Simulation summary

MACE-MPA-0+D3(BJ) (machine-learned potential) run on monoclinic BiSb3Se2Te4 [Pm], ultrathin sheet, 1L finished: cleavage energy = 0.44 J m⁻²